r2SCAN gives a hydrogen interstitial adjacent to a phosphorus dopant on a silicon site (H(i)–P(Si)) in zircon (ZrSiO4) (charge -2, C1 symmetry, local vibrational mode: the highest of 2, mainly a stretch of P-H) (remark: the structure may be metastable in r2SCAN) a deuterium isotopic shift Δν in the harmonic approximation (D substituted for the defect H) of -720.0 1/cm and a ratio of harmonic wavenumbers before and after replacing the H atom in the defect with deuterium of 1.393.

r²SCAN+rVV10 predicts that wurtzite AlN with Zn on 8.33% of the cation sites and Ti on 8.33% of the cation sites ((0001) film at 0% biaxial strain, one quasi-random Al40Zn4Ti4N48 cell, lowest unconstrained path found for polarization reversal in 48 formula units) has a cell volume per cation at the saddle point of 21.56 Å3, an axial ratio c/a at the transition state of 1.612 and a theoretical band gap (at the transition state) of 2.0 eV.

rev-vdW-DF2 on r²SCAN+rVV10 geometries gives the reaction Ge-Ge + NH3 → Ge-NH2 + H-Ge of one molecule with one Ge-Ge bond in amorphous GeSe (lowest found in a search over such bonds) (remark: the same calculation in r2SCAN+rVV10 missed its lab check on reaction energies; a learned potential made the glass) a ΔE_rxn (vs. free molecule + empty glass, negative = favourable) of 0.59 eV.

HSE06 predicts that a vacancy of Ga next to interstitial H in zinc-blende GaAs in F-43m (in its lowest form at each charge) has a relaxation volume (charge state -1, electron reservoir at the VBM) of -6.0 Å3, a relaxation volume ΔV_rel of the -1 charge state, Fermi energy at the conduction band edge of -24.9 Å3, a minimum dE_f/dε over defect orientations for biaxial tensile strain in the (001) plane, q = -1, E_F at the VBM of 11 meV/%, an upper bound over defect orientations of the formation energy change per unit tensile biaxial strain in the (001) plane, charge -1, Fermi level at VBM of 42 meV/%, a strain derivative of the defect formation energy for uniaxial stress along [110] (tensile strain positive), charge state -1, E_F at the VBM, minimum over defect orientations of -10 meV/% and a formation energy change per unit tensile strain under [110] uniaxial stress, highest value over orientations, q = -1, E_F at the valence band maximum of 35 meV/%.

DD-r²SCAN gives a hydrogen interstitial adjacent to a calcium dopant on an yttrium site (H(i)–Ca(Y)) in cubic yttrium oxide in #206 (lowest formation energy configuration for each q) (remark: the supercell may bias an open shell's anisotropy; not checked against measurements) a P_min (q = +1, E_F at VBM), lowest principal value of the elastic dipole tensor P_ij (P > 0 for expansion) of 3.9 eV, a middle principal elastic dipole moment at charge +1, Fermi level at VBM (sign convention: positive expands the crystal) of 4.5 eV and a maximum principal elastic dipole, charge +1, E_F − E_VBM = 0 (positive for expansion) of 9.5 eV.

harmonic transition-state theory on optB88-vdW//rev-vdW-DF2 gives the reaction CH3* → CH2* + H* on Si-terminated NbSi2(10-12) precovered with 7.8 CH3 per nm² (1.53 nm² cell) (remark: the same calculation in rev-vdW-DF2 missed its lab check on clean surfaces' barriers; the surface itself rearranges; an adsorbed state may be short-lived; the layer rearranges into a higher form than its reference, and a lower one may exist; may include a further rebuilding of the surface) a log10 k_b (s⁻¹ per site, unit coverages) at 300 °C of 6.5.

ωB97X-D3(BJ) predicts that gaseous ZrCl3(dmae)⁺ (doublet, rearranged, cation of: trichloro(2-dimethylaminoethoxo)zirconium) has a d_min(Zr–Cl) of 2.309 Å, a Zr–O distance of 1.899 Å and a Zr–N distance of 3.947 Å.

RPBE gives a substitutional antimony impurity (Sb(Co)) in fcc cobalt (remark: this method missed its lab check) a one third of the trace of the isotropic elastic dipole tensor, Tr(P)/3 (positive if the defect expands the lattice) of 10.1 eV.

r²SCAN molecular dynamics predicts that one impact of a neutral 50 eV Ar atom on rearranged amorphous Si3N4 with F and NH (θ = 30°, impact parameters 0.63 Å to N at 1.0 Å below the top and 1.27 Å to H at 0.8 Å below the top, T = 0 K, depth z positive into the slab from the highest host atom, z < 0 above it) (remark: one trajectory, not a mean; a learned potential made the glass) has a substrate kinetic energy E_k at 24.2 fs of 6.42 eV, a substrate kinetic energy E_k at 28 fs of 17.09 eV, a substrate kinetic energy E_k at 51.1 fs of 23.67 eV, a substrate kinetic energy E_k at 89.9 fs of 15.69 eV, a substrate kinetic energy E_k at 110.1 fs of 14.03 eV and a substrate kinetic energy E_k at 146.5 fs of 13.11 eV.

r2SCAN gives a rhenium dopant on an aluminum site (Re(Al)) in wurtzite aluminum nitride in #186 (total magnetic moment 1 μB for q = -1 and 0 μB for q = -2, metastable configuration at q = -1) a ΔQ (-1/-2) of 3.11 amu^½ Å and a largest atomic displacement between the -1 and -2 charge states of 0.20 Å.

RPBE ΔSCF on r²SCAN+rVV10 geometries predicts that an Al atom (bonded to 3 Cl, and to N of the surface) of intact adsorbed AlCl3 on NH/TiN(111) (1 ML, bulk-continuation N sites) (surface coverage 1.08 nm⁻²) (remark: not checked against measurements; an idealized termination; a bond of the surface opens) has a shift in Al 2p3/2 core ionisation energy (binding energy plus adsorbate-free surface work function) relative to aluminum attached to 3 Cl in AlCl3 gas of -5.60 eV.

RPBE//rev-vdW-DF2 gives HCOO on the (10-15) surface of ruthenium precovered with 5.9 C2H5 species per nm² (simulation cell of 1.35 nm² in the surface plane) (remark: the same calculation in rev-vdW-DF2 missed its lab check on clean surfaces; the layer rearranges into a higher form than its reference, and a lower one may exist; the layer has a lower arrangement that the search missed; the search may have missed a lower arrangement of the layer) an energy of formation from H2O(g), CH4(g) and H2(g) of 2.61 eV and an adsorption energy penalty vs. the clean surface (positive = weaker binding) of 1.81 eV.

DD-r²SCAN predicts that Ge on Si's site next to interstitial F in alpha-quartz SiO2 in P3221 (in its lowest form at each charge) (remark: not checked against measurements) has a transition level ε(0/-1) measured from the VBM of 3.48 eV, a pressure dependence of the (0/-1) level above E_V, d(E_T − E_V)/dP of 51 meV/GPa and a d[E_C − ε(0/-1)]/dP of 78 meV/GPa.

HSE06 predicts that interstitial H in amorphous In-Sn-Zn oxide (In:Sn:Zn = 4:1:1) (150-atom sample no. 5, Fermi level at the conduction band minimum, against ½H2) (remark: a learned potential made the glass; not checked against measurements) has a minimum formation energy among the sites for charge +1 of -1.69 eV and a defect formation energy at the lowest-energy site (q = -1, only the hydride counted for q = -1) of 1.01 eV.

rev-vdW-DF2 gives the band of the antisymmetric C-H stretch of CH2 bonded to C and Si (mixed with the antisymmetric C-H stretch of CH2 bonded to two C; one mode per cell) at the reacting site after the step O-H* + Si(nPr)Cl3 → O-Si(nPr)Cl2* + HCl on hydroxylated m-HfO2(-111) with 2.3 terminal and 2.3 bridging OH groups per nm² (lateral cell size 1.3 nm²) (remark: the product may have lower forms) a d_avg of the bonds involved in the stretching mode of 1.106 Å.

ωB97M-V//ωB97X-D3(BJ) predicts that the gas-phase reaction AlH2F + H2 → AlH3 + HF has a ΔH_rxn at 298 K of 176.7 kJ mol⁻¹, a ΔG_rxn (100 °C, 1 bar) of 173.2 kJ mol⁻¹, a ΔG_rxn (200 °C, 1 bar) of 172.5 kJ mol⁻¹, a ΔG_rxn (300 °C, 1 bar) of 171.9 kJ mol⁻¹ and a ΔG_rxn (400 °C, 1 bar) of 171.4 kJ mol⁻¹.

r2SCAN gives a cadmium dopant on an aluminum site (Cd(Al)) in monoclinic YAl3N4 in #8 (alloy with ordered site occupancy, 2a crystallographic site with 4 adjacent nitrogen atoms, 1.96 Å away on average) an unpaired electron count at charge 0 of 1 and an unpaired electron count at charge -1 of 0.0.

PBE0-D3(BJ)/SMD//B3LYP-D4 with no outer waters predicts that the aqueous conversion of [VO(C4H4O6)(OH)(H2O)2] (distorted octahedral, singlet, ligand bound by 1 alcohol O and 1 carboxyl O, protonated at alcohol O and carboxyl O) to [VO(C4H4O6)(OH)(H2O)] (octahedral, singlet, ligand bound by 1 alcohol O, 1 alcohol OH and 1 carboxyl O, protonated at carboxyl O and coordinated alcohol O) (balanced by liquid water; ligand, in any protonation state: L-tartrate) (remark: not checked against measurements) has a standard free energy change ΔG° at 25 °C of 3.7 kJ mol⁻¹.

HSE06 on r²SCAN geometries predicts that a Zn atom (bonded to 4 O; 3.59 Å from the defect) at interstitial H (charge +1; as a hydroxyl; nearest metals In at 2.5 Å, Zn at 2.5 Å, Zn at 2.5 Å, Ga at 2.8 Å and Zn at 3.1 Å) in InGaZnO4 in the amorphous phase (remark: such values missed their lab check; a learned potential made the glass) has a ⁶⁷Zn quadrupolar coupling constant C_Q of 21.0 MHz.

HSE06 gives N at the O site near the GaN(0001) interface with Al2O3 on top (Ga-face (0001) GaN/amorphous Al2O3 interface 1, 1.1 Å on the a-Al2O3 side, bonded to 2 Al + 1 Ga) (remark: one site in one model) a total spin magnetisation in charge state 0 of 1 μB, a distance from the N atom to its nearest bonded neighbor, Al, in the 0 charge state of 1.887 Å, a Q(N) from IAO analysis, charge state 0 of -0.64 e and a largest Hirshfeld atomic magnetic moment, on N, in charge state 0 of 0.79 μB.

r²SCAN on r²SCAN+rVV10 geometries predicts that Sn-doped 2H-MoTe2 (P63/mmc) with 4.17% of Mo sites substituted (5.4×10²⁰ cm⁻³) (layered bulk crystal, periodic neutral dopants, pristine r2SCAN+rVV10 cell, no SOC) (remark: not checked against measurements) has a net magnetisation per impurity atom of 2 μB, an atom-resolved magnetic moment M(Sn) of -0.01 μB and a spin moment on the atoms adjacent to Sn of -0.04 μB.

r²SCAN+rVV10 on rescaled rev-vdW-DF2 geometries gives H substituting for one Si atom in the top layer of Si/Ti-terminated Ti5Si3(0001) (H at the vacancy edge, cost of creating the vacancy included) (remark: the same calculation in rev-vdW-DF2 missed its lab check on pure metals; the slab may have a lower magnetic state; not fully relaxed; metastable, as the impurity lies lower away from the site) an energy to substitute H for Si, with H from ½ H2(g) and Si returned to Si(s) of 1.49 eV and a segregation energy E_seg with respect to the same type of site at a depth of 5.1 Å (negative if this site is favoured) of -1.63 eV.

ωB97X-D3(BJ) gives the activated complex in the gas-phase protolytic reaction between Pt(CH2CHCH2)2 and HBr that yields Pt(CH2CHCH2)Br and CH3CHCH2 (singlet pathway) a magnitude of ν_imag of 1075 1/cm, a Pt–H distance for the extra bond between the two reactants of 1.93 Å, a MBO of the extra Pt–H bond between the two reactants of 0.20 and a Σq_Hirshfeld (atoms of reactant 1) of 0.45 e.

binary-encounter-Bethe (BEB) theory on G0W0 levels//ωB97X-D3(BJ) gives gaseous IrCp(CO)(CNMe) (name: carbonyl(cyclopentadienyl)(methyl isocyanide)iridium) (remark: not checked against measurements) a peak total electron-impact ionisation cross-section of 30.3 Å² and an electron energy E_max at peak ionization cross section of 73 eV.